First-principles data

A (110) slab of Zr2Rh (space group #140) (outermost layer half a layer of Zr, subsurface Zr) was studied in r²SCAN, where its surface energy γ equals 1.8 J/m2.

Within r²SCAN, a (111) slab of Zn2SnO4 (space group #65) (outermost layer 2 O, subsurface Zn) is found to have a surface energy γ of 1.1 J/m2.

The (331) surface of K2Te (space group Fm-3m) (ending in K over Te) was studied in r²SCAN+rVV10, where its surface energy γ equals 0.3 J/m2.

Within r²SCAN, a (100) slab of olivine Mn2GeS4 (outermost layer Mn, subsurface 2 S) is found to have a surface energy γ of 0.3 J/m2.

A (100) slab of Sr2YInS5 (space group #36) (outermost layer half a layer of Sr2YInS5, subsurface Sr2YInS5) was studied in r²SCAN, where its surface energy γ equals 0.9 J/m2.

A (010) slab of Ca3Ga2As4 (space group #58) (outermost layer Ca, subsurface As) was studied in r²SCAN, where its surface energy γ equals 0.8 J/m2.

Within r²SCAN+rVV10, the (001) surface of AgIn5Te8 (space group P-42m) (ending in half a plane of Ag over 2 Te) is found to have a surface energy γ of 0.3 J/m2.

Within r²SCAN+rVV10, the (001) surface of In2GaAs3 (space group I-4m2) (ending in half a plane of Ga over As) is found to have a surface energy γ of 0.9 J/m2.

Within r²SCAN, a (10-10) slab of Sr3CrN3 (space group #176) (outermost layer Sr, subsurface N and Sr) is found to have a surface energy γ of 0.8 J/m2.

A (10-11) slab of SrRu2O8 (space group #148) (outermost layer O, subsurface RuO) was studied in r²SCAN, where its surface energy γ equals 0.2 J/m2.

A (001) slab of Sr2SiO4 (space group #70) (outermost layer 2 O, subsurface Sr2Si) was studied in r²SCAN, where its surface energy γ equals 0.8 J/m2.

A (10-1) slab of metavariscite AlPO4·2H2O (outermost layer H (out of OH), subsurface O (out of AlPO3H), H, O (out of OH), H (out of OH), O, AlPO2H (out of AlPO3H), OH, O (out of OH) and AlPO3H) was studied in r²SCAN, where its surface energy γ equals 0.6 J/m2.

Within r²SCAN+rVV10, the (010) surface of BaZnGeSe4 (space group Ama2) (ending in half a plane of Ba over Se) is found to have a surface energy γ of 0.5 J/m2.

A (11-20) slab of Sr3EuRhO6 (space group #167) (outermost layer 2 Sr, subsurface 2 O) was studied in r²SCAN, where its surface energy γ equals 1.0 J/m2.

The (0001) surface of GeSb2Se4 (space group R-3m) (ending in Se over Sb) was studied in r²SCAN+rVV10, where its surface energy γ equals 0.2 J/m2.

A (101) slab of LiYbAs (space group #62) (outermost layer Li, subsurface As) was studied in r²SCAN, where its surface energy γ equals 0.9 J/m2.

Within r²SCAN, the (110) surface of NdRh3Si2 (space group Imma) (ending in half a plane of Rh over Si) is found to have a surface energy γ of 2.0 J/m2.

Within r²SCAN, the (100) surface of MgMo2Si2 (space group P4/mbm) (ending in half a plane of Mg over Si) is found to have a surface energy γ of 2.2 J/m2.

The (010) surface of Rb8Fe2O7 (space group P21/c) (ending in Rb over Rb, O, FeO2, Rb, Rb, O, Rb, Rb, FeO2, O, Rb, Rb, Rb, Rb, O, FeO2, Rb and Rb) was studied in r²SCAN+U, where its surface energy γ equals 0.3 J/m2.

A (013) slab of DySI (space group #59) (outermost layer I, subsurface Dy, I, S, S and Dy) was studied in r²SCAN+rVV10, where its surface energy γ equals 0.3 J/m2.

Within r²SCAN+rVV10, a (111) slab of AsTe (space group #225) (outermost layer half a layer of As, subsurface Te) is found to have a surface energy γ of 0.5 J/m2.

Within r²SCAN, a (112) slab of CaPdIn4 (space group #63) (outermost layer In, subsurface Pd) is found to have a surface energy γ of 0.7 J/m2.

A (10-10) slab of Ti2Sn (space group #194) (outermost layer TiSn, subsurface 2 Ti) was studied in r²SCAN, where its surface energy γ equals 1.8 J/m2.

A (102) slab of BaMg4Si3 (space group #123) (outermost layer Mg, subsurface Si) was studied in r²SCAN, where its surface energy γ equals 0.8 J/m2.